Simulation summary

1. La₇Gd₉Si₈O₄₀ in P1: a calculation of Ce³⁺'s light (r2SCAN+U ΔSCF and a learned potential's force constants) width of each of Ce³⁺'s two emission bands at 300 K 354 meV
2. RbTi₃N₄ in R3̄m: GGA-PBEsol net moment 0.00 μB per atom
3. alpha-hafnium tungstate: r2SCAN meta-GGA bulk modulus 103 GPa [measured: bulk modulus 69 GPa (α, 298 K)]
4. Y₃Zn in Pnma: r2SCAN meta-GGA bulk modulus 47 GPa